We ran r2SCAN+rVV10 on the reaction [C6H5N]H* + GaMe3 → [C6H5N]GaMe2* + CH4 (GaMe3 = trimethylgallium) at a full inhibitor layer of aniline (bound by aniline → C6H6N* + ½ H2; 2.6 per nm²) on clean Mo(110) (A = 1.54 nm² per cell) (remark: not checked against measurements) and found that its apparent barrier (transition state vs. separated reactants) is 0.79 eV, its activation energy from the adsorbed state is 1.50 eV, its reaction energy to the adsorbed products, relative to the separated reactants is -0.84 eV and its E(separated products) − E(separated reactants) is -0.67 eV. When the reaction [C2H5O]* + HfCl4 → Cl* + [C2H5O]HfCl3 at a full inhibitor layer of ethanol (bound by EtOH + OH* → C2H5O* + H2O; 5.4 per nm²), less one molecule per cell, on amorphous Al2O3 with 7.2 OH per nm² (1.11 nm² cell) is calculated with HSE06-D3(BJ)//r2SCAN+rVV10 (remark: not checked against measurements; from a constrained structure, not a true saddle; one patch of a glass that a learned potential made; the products lie above the transition state; the slab has a lower form), the apparent barrier (transition state vs. separated reactants) is -0.46 eV. We ran r2SCAN+rVV10 on the reaction Ru(chd)(CO)3 → Ru(chd)(CO)2* + CO (Ru(chd)(CO)3 = tricarbonyl(1,3-cyclohexadiene)ruthenium) at a full inhibitor layer of bis(dimethylamino)dimethylsilane (bound by SiMe2(NMe2)2 + H* → SiC4H12N* + C2H7N; 2.1 per nm²), less one molecule per cell, on amorphous SiO2 film surface with an areal OH density of 4.1/nm² (A = 1.45 nm² per cell) (remark: not checked against measurements; one patch of a glass that a learned potential made; the reference layer relaxed to a lower form; the slab has a lower form) and found that its apparent barrier (transition state vs. separated reactants) is 0.97 eV, its activation energy from the adsorbed state is 1.68 eV, its ΔE_TS = E_TS(with inhibitor) − E_TS(without inhibitor), best site on each surface is 0.09 eV, its reaction energy to the adsorbed products, relative to the separated reactants is 0.68 eV and its E(separated products) − E(separated reactants) is 0.95 eV. When the reaction N-H* + Mo(NtBu)2(NMe2)2 → N-Mo(NtBu)2(NMe2)* + HNMe2 (Mo(NtBu)2(NMe2)2 = bis(tert-butylimido)bis(dimethylamido)molybdenum) at a full inhibitor layer of acetic acid (bound by AcOH + NH2* → C2H3O2* + NH3; 4.3 per nm²) on amorphous Si3N4 with 4.3 NH2 and 4.3 NH per 100 Å² of surface (A = 1.16 nm² per cell) is calculated with rev-vdW-DF2//r2SCAN+rVV10 (remark: not checked against measurements; an unconfirmed saddle; its edge-sharing tetrahedra may be unusually reactive; one patch of a glass that a learned potential made; the slab has a lower form), the apparent barrier (transition state vs. separated reactants) is 1.54 eV and the ΔE_TS = E_TS(with inhibitor) − E_TS(without inhibitor), best site on each surface is 1.76 eV. When the reaction [C3H8N]* + Hf(NMe2)4 → NMe2* + [C3H8N]Hf(NMe2)3* (Hf(NMe2)4 = tetrakis(dimethylamido)hafnium) at a full inhibitor layer of trimethylamine (bound by NMe3 → C3H8N* + ½ H2; 3.2 per nm²) on clean Ru(0001) (A = 1.57 nm² per cell) is calculated with r2SCAN+rVV10 (remark: not checked against measurements; from a constrained structure, not a true saddle; the true top may be higher), the apparent barrier (transition state vs. separated reactants) is 0.63 eV and the activation energy from the adsorbed state is 1.44 eV. When the reaction Si(nBu)(OH)3 → C4H11O3Si* + H* (by C-H scission; Si(nBu)(OH)3 = butyltrihydroxysilane) on clean W(110) (A = 1.13 nm² per cell) is calculated with RPBE//r2SCAN+rVV10 (remark: r2SCAN+rVV10 missed its lab check on barriers; crowded by its periodic images), the apparent barrier (transition state vs. separated reactants) is 0.83 eV. We ran rev-vdW-DF2//r2SCAN+rVV10 on the reaction O-H* + Ru(EtCp)2 → O-Ru(EtCp)* + EtCpH (Ru(EtCp)2 = bis(ethylcyclopentadienyl)ruthenium) at a full inhibitor layer of butanethiol (bound by BuSH + OH* → C4H9S* + H2O; 3.3 per nm²) on amorphous HfO2 film surface with an areal OH density of 6.7/nm² (A = 1.19 nm² per cell) (remark: not checked against measurements; from a constrained structure, not a true saddle; one patch of a glass that a learned potential made) and found that its apparent barrier (transition state vs. separated reactants) is 1.03 eV, its activation energy from the adsorbed state is 1.72 eV and its ΔE_TS = E_TS(with inhibitor) − E_TS(without inhibitor), best site on each surface is 0.21 eV. When the reaction C4H12NSi* + H2O → C4H13NOSi + H* at a full inhibitor layer of bis(dimethylamino)dimethylsilane (bound by SiMe2(NMe2)2 → SiC4H12N* + C2H6N*; 1.1 per nm²) on bare TiN(100) (1.78 nm² cell) is calculated with RPBE//r2SCAN+rVV10 (remark: r2SCAN+rVV10 missed its lab check on layers' densities and losses; from a constrained structure, not a true saddle; its electronic state is in doubt), the apparent barrier (transition state vs. separated reactants) is 2.19 eV. We ran optB88-vdW//r2SCAN+rVV10 on the reaction O-H* + HfCl4 → O-HfCl3* + HCl at a full inhibitor layer of butylphosphonic acid (bound by BuPO3H2 + OH* → PC4H10O3* + H2O; 3.4 per nm²), less one molecule per cell, on amorphous MoO3 slab with a surface OH density of 4.1 per nm², modeling the native oxide on molybdenum (A = 1.46 nm² per cell) (remark: not checked against measurements; from a constrained structure, not a true saddle; one patch of a glass that a learned potential made; the reference layer relaxed to a lower form) and found that its apparent barrier (transition state vs. separated reactants) is -0.89 eV, its activation energy from the adsorbed state is 0.45 eV and its ΔE_TS = E_TS(with inhibitor) − E_TS(without inhibitor), best site on each surface is -0.23 eV. We ran r2SCAN+rVV10 on the reaction HfI4 → HfI3* + I* at a full inhibitor layer of butanethiol (bound by BuSH → C4H9S* + ½ H2; 6.1 per nm²), less one molecule per cell, on clean Cu(111) (A = 1.48 nm² per cell) (remark: not checked against measurements; includes a rearrangement of the surface; the inhibitors move aside, over an unknown barrier; the top may be a constrained point on the way into the layer) and found that its apparent barrier (transition state vs. separated reactants) is 0.34 eV and its ΔE_TS = E_TS(with inhibitor) − E_TS(without inhibitor), best site on each surface is 2.97 eV. We ran r2SCAN on r2SCAN+rVV10 geometries on the reaction Ge-S + HF → Ge-F + H-S of one molecule with one Ge-S bond in GeS2 with an amorphous structure (one site chosen for a low-lying TS, d(Ge–S) = 2.35 Å, ∠Ge–S–Ge = 83°, 2 S on the attacked Ge, 2 Ge on the leaving S) (remark: barely checked against measurements; a learned potential made the glass; probably about 0.2 eV too low, to judge by coupled cluster on molecules; the attacked bond doesn't fully break) and found that its saddle-point energy (isolated molecule + pristine glass taken as zero) is 0.15 eV and its E_TS − E(lowest state of the molecule beside the bond) is 0.31 eV.